Simulation summary

LaLuO3 [R-3c], external pressure of 16 GPa / revPBE+D3(BJ) / harmonic mean of the directional hole effective masses: 0.966 m_0